Formula; Symmetry; Case; Method; Remark; Result
Y8Sb3PTe4; R-3m; -; r²SCAN; -; density of states within about 0.4 eV of the Fermi energy 0.389 states/eV per atom
Nb15Ru; Pm-3m; -; r²SCAN; -; density of states within about 0.4 eV of the Fermi energy 1.194 states/eV per atom
SiSn; P3m1; Pb(Sn) defect (site 1 of 4), sublattice concentration 1/16; GW (G0W0@r²SCAN); -; "calculated largest gap near EF 0.448 eV; calculated E_gap (HOMO-LUMO) 0.448 eV"
Y6BS5; C2/m; (100) surface, 9.4 Å film; r²SCAN; -; density of states within about 0.2 eV of the Fermi energy 0.402 states/eV per atom
MgCd2Se3; P-3m1; (10-10) surface, 10.3-Å-thick slab; MS2; -; IP 5.06 eV
Au5Ga2Sn2; P-1; -; GGA-PBEsol; -; E_f -0.19 eV/atom
Pd2CuAl; I4/mmm; (100) surface, 12.0 Å film; HSE; -; E_vac − EF 4.52 eV
La3In4Ge; I4/mcm; -; GGA-PBEsol; -; density of states within about 0.4 eV of the Fermi energy 0.642 states/eV per atom
thortveitite-type Co2P2O7; -; -; r²SCAN; -; total magnetic moment per atom 0.55 μ_B/atom
BaY2Ag3; P4/mmm; (110) surface, 5.2-Å-thick slab; GGA-PBEsol; doubtful; density of states within about 0.2 eV of the Fermi energy 1.121 states/eV per atom
In2PAs; P3m1; Sb substituting for P (site 3 of 4), 1 in 12; HSE; doubtful: it includes the strain energy of another functional's geometry; energy of substitution 0.39 eV
cubic perovskite RbUO3; -; Tl(Rb) defect, sublattice concentration 1/7; GGA-PBEsol; -; "cell length a 4.309 Å; average distance from the dopant site to its 12 nearest neighbors 3.066 Å; change in average atomic volume -0.086 %"
Cd3Zn2SSe4; R3m; -; r²SCAN; -; mean atomic volume 25.6 Å^3/atom
SrYCr2O8; I-4m2; -; r²SCAN; -; "density of states within about 0.4 eV of the Fermi energy 0.362 states/eV per atom; spin polarization near the Fermi level 96.03 %; largest atomic spin magnetic moment 0.477 μ_B"
FePt2Ni; C2/m; -; HSE; -; "density of states within about 0.4 eV of the Fermi energy 0.305 states/eV per atom; spin polarization near the Fermi level -42.80 %; largest atomic spin magnetic moment 3.747 μ_B"
ZrAu2Ga; Fm-3m; -; r²SCAN; -; E_f -0.47 eV/atom
AgNCO; Cmcm; neutral N-on-C antisite, 32-atom cell, from the pure elements; HSE06+D3(BJ); doubtful: it includes the strain energy of another functional's geometry; formation energy E_f 1.63 eV
Sc5Bi4Se; I4/mmm; (100) surface, 8.3-Å-thick slab; vdW-DF2; -; E_vac − EF 3.85 eV
Mo3MnGa2C2; P3m1; (11-20) surface, 7.5-Å-thick slab; r²SCAN; -; "density of states within about 0.2 eV of the Fermi energy 0.481 states/eV per atom; spin polarization near the Fermi level -0.75 %; largest atomic spin magnetic moment 3.342 μ_B"
Rh2Pd13; P-1; (001) surface, 7.6 Å film; HISS; -; total magnetic moment per atom 0.62 μ_B/atom
Sr3Ni4Cu4; I-42m; -; optB88-vdW; -; density of states within about 0.4 eV of the Fermi energy 0.735 states/eV per atom
Sc2In3Ga3N8; Cm; neutral N vacancy (site 6 of 8), 32-atom cell; HISS; -; "calculated largest gap near EF 2.548 eV; calculated E_gap (HOMO-LUMO) 0.000 eV"
Ga5Al3N6P2; Cm; B substituting for Al (site 3 of 3), 1 in 6; HSE; -; energy of substitution 2.65 eV
SnGe5N8; I-4; V(N)^{0} defect (next to 3 Ge), supercell of 28 atoms; HSE; -; "calculated largest gap near EF 0.755 eV; calculated E_gap (HOMO-LUMO) 0.587 eV; net spin magnetization integrated over the cell 1 μ_B; largest atomic spin magnetic moment 0.259 μ_B"